Calculated properties

When GaN(10-10) with one fluorine (F) on each top Ga and one H on each top N, in which 6.1 N per nm² are replaced by 3 F each (0.99 nm² slab cell) is calculated with r2SCAN+rVV10 (remark: from a provisional projection), the average Ga-N back-bond ICOHP before surface modification (bonds that stay intact, surface Ga that receives 2 added F) is -5.63 eV and the bond-averaged ICOHP for intact back bonds from surface Ga with 2 added F to neighboring N, after modification is -5.76 eV.
We ran r2SCAN+rVV10 on ZrN(100) slab, initially bare, with Cl surface coverage of 14.3 atoms per square nanometre (0.84 nm² slab cell) (remark: a rebuilt layer, which a real surface needn't reach; from a provisional projection; its electronic state is in doubt; the slab may be too thin; this coverage is unstable against its neighbours, or a lower structure was missed) and found that its average Zr-N back-bond ICOHP before surface modification (bonds that stay intact, surface Zr that receives 2 added Cl) is -3.69 eV and its bond-averaged ICOHP for intact back bonds from surface Zr with 2 added Cl to neighboring N, after modification is -3.51 eV.